DFT results

amorphous Ga-Zn oxide (Ga:Zn = 5:1), Ga atom (bonded to 4 O at 1.82 to 1.90 Å) (the lower in coupling of 2 such), defect-free, quenched sample 5
functional: LAK on r2SCAN geometries
remark: such values missed their lab check; a learned potential made the glass
⁷¹Ga quadrupolar coupling constant C_Q: -12.0 MHz